Computed values

1. LaCoGe (P-62m), double counting: fixed, bands: r2scan, kelvin: 600: r²SCAN+DMFT at 600 K with a fixed double counting relative change in resistivity for a tenfold reduction in the assumed scattering rate 19 %, DMFT power factor in the paramagnetic state at 600 K 0.0 μW/(cm K²), paramagnetic DMFT electronic thermal conductivity at 600 K 4.9 W m⁻¹ K⁻¹
2. RbRu2O6 (Fd-3m), double counting: following, bands: r2scan, kelvin: 600: r²SCAN+DMFT at 600 K relative change in resistivity for a tenfold reduction in the assumed scattering rate 44 %, paramagnetic DMFT electronic thermal conductivity at 600 K 7.5 W m⁻¹ K⁻¹
3. LiV2O4 (Fd-3m), double counting: following, bands: r2scan, kelvin: 600: r²SCAN+DMFT at 600 K relative change in resistivity for a tenfold reduction in the assumed scattering rate 24 %, paramagnetic DMFT electronic thermal conductivity at 600 K 2.9 W m⁻¹ K⁻¹